Calculations on the As_Be⁰ defect in BeSrAsH [P4/nmm, no. 129] (32-atom cell) with BEEF-vdW (remark: doubtful) yield a cell spin magnetic moment of 0.258 μB and a maximum site-projected spin moment of 0.042 μB.